First-principles data

encounter complex for gas-phase conversion of TaI5 and AlH3 into TaHI4 and AlH2I by ligand exchange, singlet spin state by r2SCAN-D4//ωB97X-D3(BJ) (remark: not checked against measurements) → H_rel (298 K, separated reactants as zero) -39.9 kJ/mol
gas-phase reaction SiMe3(NEt2) + NH3 → SiMe3(NH2) + HNEt2 by ωB97M-V//PBE0-D3(BJ) (remark: not checked against measurements; the barrier from the reactants' complex may be much higher) → ΔH‡ (298 K), one step, relative to separated reactants 139.8 kJ/mol, Gibbs free energy of activation at 298 K and 1 bar (one step, relative to separated reactants) 189 kJ/mol, Gibbs free energy of activation at 500 K and 1 bar (one step, relative to separated reactants) 223 kJ/mol, Gibbs free energy of activation at 700 K and 1 bar (one step, relative to separated reactants) 256 kJ/mol
Cu in place of one Mo atom 4.1 Å below the Si-terminated Mo3Si(110) surface by BEEF-vdW on rescaled rev-vdW-DF2 geometries (remark: the same calculation in rev-vdW-DF2 missed its lab check on pure metals) → ΔE_sub (Cu from Cu(s), Mo to Mo(s)) 1.75 eV
bare amorphous HfO2, tetrakis(dimethylamido)hafnium adsorbed, 1.19 nm² cell by transition-state theory on rev-vdW-DF2//r2SCAN+rVV10 (remark: this method missed its lab check on desorption; one patch of a glass that a learned potential made; the adsorbed molecule has a nearly broken bond) → Arrhenius parameter E_a of molecular desorption at 250 °C 3.13 eV, decadic logarithm of the molecular desorption rate constant in s⁻¹ at 150 °C -14.1, decadic logarithm of the molecular desorption rate constant in s⁻¹ at 250 °C -6.9, decadic logarithm of the molecular desorption rate constant in s⁻¹ at 350 °C -2.1, decadic logarithm of the molecular desorption rate constant in s⁻¹ at 450 °C 1.4
NEt3 adsorbed on amorphous SiO2 with 2.1 OSiMe3 and 2.1 OH per nm², adsorbed as the whole molecule, 0.69 per square nanometre by r2SCAN+rVV10 (remark: not checked against measurements; one small patch, and a learned potential made the glass; the surface is metastable, as it has a lower form) → adsorption energy (negative if bound) -0.57 eV
amorphous In-Ga-Zn oxide (In:Ga:Zn = 3:1:2), Zn atom (bonded to 4 O; 3.22 Å from the defect) at an O vacancy holding two H (charge +2; as one H on metal and a hydroxyl; the missing O was bonded to 2 In and 1 Ga; nearest metals Ga at 1.8 Å, In at 2.2 Å, In at 2.4 Å, Ga at 3.4 Å and Zn at 3.5 Å) by LAK on r2SCAN geometries (remark: such values missed their lab check; a learned potential made the glass) → ⁶⁷Zn C_Q 23.6 MHz
NiSi2 in Fm-3m, randomly placed interstitial O atoms, 2.9 per 100 lattice sites by DFT (PBEsol) → rms displacement u_rms of atoms from their lattice sites 0.16 Å, largest principal strain against the perfect crystal at equal volume (in any cell, uncertain by up to 2 points) 0.7 %, average number of Si neighbors per interstitial atom 2, average number of Ni neighbors per interstitial atom 1
HfO2 + 12.5 at.% Si (cation basis), orthorhombic Pbca, antipolar, zero stress, one Hf28Si4O64 special quasirandom structure (SQS) by r2SCAN+rVV10 → volume/cation 32.25 Å3
amorphous TiO2 with 4.1 OH per nm², tetrakis(dimethylamido)titanium adsorbed on a full inhibitor layer of bis(dimethylamino)dimethylsilane (bound by SiMe2(NMe2)2 + H* → SiC4H12N* + C2H7N; 2.0 per nm²), less one molecule per cell,, 1.46 nm² cell by transition-state theory on rev-vdW-DF2//r2SCAN+rVV10 (remark: not checked against measurements; one patch of a glass that a learned potential made; with estimated vibrations) → decadic logarithm of the molecular desorption rate constant in s⁻¹ at 150 °C 12.0
bulk monoclinic (P21/c) ZrO2, clamped to the polar phase's lattice in its (001) plane, twofold axis a along the polar phase's long axis by PBEsol on r2SCAN+rVV10 geometries (remark: not checked against measurements) → computed E_gap 3.7 eV
Heusler LiIrGa2 by r2SCAN + Boltzmann transport (remark: this method missed its lab check) → phonon contribution to the electrical resistivity at 295 K 17.5 uOhm cm, phonon contribution to the electrical resistivity at 373 K 22.3 uOhm cm, phonon contribution to the electrical resistivity at 673 K 40.6 uOhm cm
Ge–Si bond cleavage in Ge(SiH3)(OH)2-SiH3 (SiGe cluster model) by HF with acetic acid in aqueous solution, reactants plus 3 explicit H2O, preformed etchant complex conc. 1 M, associative mechanism by PBE0-D3(BJ)/SMD//B3LYP-D4 (remark: this method missed its lab check) → ΔG(separated reactants → reactant complex) at 25 °C 19.4 kJ/mol, first transition-state Gibbs energy referenced to infinitely separated reactants (germanium–fluorine bond formation and 2 hydrogen transfers, 25 °C) 71.9 kJ/mol, ΔG of the adduct intermediate with respect to the separate reactants at 25 °C 44.8 kJ/mol, free energy of the second transition state (Ge–Si bond breaking and hydrogen transfer) with respect to the isolated reactants at 25 °C 139.8 kJ/mol, Gibbs free energy of the product complex relative to the separated reactants at 25 °C -4.1 kJ/mol
amorphous InGaZnO4 (cooled at 270 K/ps), In atom (with a share of the trapped electrons; neighbours O at 2.15, 2.16, 2.27, 2.34 and 2.37 Å; nearest metal Ga at 2.60 Å; 2.34 Å from the defect) at an O vacancy holding one H (charge -1; as H on metal; the missing O was bonded to 1 In, 1 Ga and 2 Zn; nearest metals Ga at 1.9 Å, Zn at 2.1 Å, In at 2.3 Å, Ga at 2.4 Å and Zn at 2.5 Å) by DFT (r2SCAN) (remark: a learned potential made the glass; metals trap two of the electrons, and in HSE06 such forms are almost never as stable as charge +1) → n_s(defect) − n_s(no defect) within the same atom's sphere 0.11
β-Si3N4(0001) (6.0 NH2/nm², 6.0 NH/nm²), Ga atom (in C2H7GaN; bonded to N and C, and to 2 N of the surface) of the adsorbed product of the step N-GaEt2* + NH3 → N-GaEt(NH2)* + C2H6 (earlier: GaEt3 binds at N-H and loses Et as C2H6), coverage = 0.67/nm2 by PBEsol ΔSCF on r2SCAN+rVV10 geometries (remark: not checked against measurements; the product may have lower forms) → core-level Ga 2p3/2 binding-energy shift (relative to Ga bonded to 3 C in gaseous GaEt3) -2.12 eV
ligand exchange between Al(CH3)2Cl and SiH3N(CH3)2 to give Al(N(CH3)2)(CH3)2 and SiH3Cl in the gas phase by collision-limit rate theory on ωB97M-V//ωB97X-D3(BJ) (remark: not checked against measurements; no saddle was found, and the real rate may be far lower) → log10 of an upper limit on the rate constant (cm³ molecule⁻¹ s⁻¹) at 100 °C in the high-pressure limit -15.6, log10 of an upper limit on the rate constant (cm³ molecule⁻¹ s⁻¹) at 200 °C in the high-pressure limit -14.5, log10 of an upper limit on the rate constant (cm³ molecule⁻¹ s⁻¹) at 300 °C in the high-pressure limit -13.8, log10 of an upper limit on the rate constant (cm³ molecule⁻¹ s⁻¹) at 400 °C in the high-pressure limit -13.3
layered hexagonal (held flat) Al0.75Sc0.25N with Zr on 6.25% of the cation sites and compensating vacancies on 2.08% of the cation sites, stress-free, one quasi-random Al32Sc12Zr3N48 cell by DFT (LDA) (remark: not checked against measurements) → energy relative to the wurtzite phase 44.6 meV per formula unit
regular network O atom close to the interface of amorphous Al2O3 on amorphous InGaZn4O7, 5.1 Å into the amorphous Al2O3 from interface 2, total charge +1, reaction: O-H → H on another O, sought towards the channel's middle by r2SCAN + transition-state theory with a kT/h prefactor (remark: one path at one site in one model; not checked against measurements) → decadic logarithm of the forward rate constant in 1/s, corrected for zero-point energy, at 125 °C -5.9, decadic logarithm of the forward rate constant in 1/s, corrected for zero-point energy, at 400 °C 2.0
e + ZnCl2(pyridine) → ZnCl(pyridine) + Cl⁻ (dissociative attachment, gas phase), py: pyridine by PBE0-D3(BJ)//ωB97X-D3(BJ) (remark: not checked against measurements) → thermochemical threshold at 0 K 1.18 eV
surface decomposition of CHNH* to HCN* + H* on the Si termination of TiSi2(111) in the C54 phase by r2SCAN+rVV10//rev-vdW-DF2 (remark: not checked against measurements) → ΔE of reaction with adsorbates at infinite separation 0.39 eV
C in Fd-3m, Co on C's site, in its lowest form at each charge by DFT (r2SCAN) → relaxation volume of the defect with charge -1, electron chemical potential at the VBM 8.7 Å3, relaxation volume at charge -1, Fermi level at the bottom of the conduction band 7.9 Å3, slope of defect formation energy vs. (001) biaxial tensile strain, charge state -1, Fermi level at VBM -437 meV/%, minimum ∂E_form/∂ε over orientations, uniaxial tension along [110] with lateral relaxation, charge state -1, Fermi level at E_v -259 meV/%, strain coefficient of the formation energy (tension positive) for uniaxial loading along [110] with free lateral relaxation, most positive over orientations, charge -1, Fermi level at E_V -172 meV/%
In(CH3)3/InP(110) (clean surface), coverage 0.68 per nm², reacted: split into InC2H6 (on In and P) and CH3 (on P), 1 In-C bond opened by HSE06-D3//r2SCAN+rVV10 (remark: the same calculation in r2SCAN+rVV10 missed its lab check; other products may be lower) → reaction energy for chemisorption from the gas, with reaction at the surface (negative = exothermic) -2.11 eV
vapor-phase elimination of atomic Cl from CCl2BrI to give CClBrI by r2SCAN-D4//ωB97X-D3(BJ) (remark: not checked against measurements) → bond dissociation energy at 0 K 2.68 eV
4-formula-unit SrTiO3 perovskite supercell with 1 Zr substituted for Ti, film orientation: (001), biaxial strain: -3%, SG: P4 by r2SCAN+rVV10 (remark: not checked against measurements; for one orientation of the dopants) → ΔE_strain relative to the unstrained structure 69.9 meV per formula unit, avg. in-plane stress (tensile +, compressive −) -7.9 GPa
hydrogenated amorphous silicon carbonitride (a-SiCN:H, 39 at.% H, Si36N22C28H54 cell), reaction Si-CH3 + HCl → Si-Cl + CH4 of one molecule with one Si-CH3 bond, for one representative 1.86 Å Si–C bond, attacked Si coordinated by 2 N and 2 C, leaving C by 3 H and 1 Si, at 110°, 110° and 113° to the breaking bond by transition-state theory on r2SCAN+rVV10 (remark: not checked against measurements; the glass is a bond-switching model; the highest of 2 saddles; a higher saddle may lie on the way; no tunnelling or back reaction) → log10 of the pre-exponential factor in s⁻¹ at 900 °C, including the zero-point contribution 12.5